Calculated properties

- Ni2FeMn [I-4m2], (001) biaxial strain, ε = +3.6%: CHGNet 0.3.0 (machine-learned potential) (remark: not the ground state; doubtful: it relaxed to a cell whose proportions differ from the given one's by over 8%) energy relative to the unstrained cell 5.322 meV/atom, mean in-plane stress, positive in tension 1.685 GPa
- MgCd2ZnSe4 [I-4], +1.2% biaxial strain in the (001) plane: PET-OMat-S (machine-learned potential) volume 27.7 Å³/atom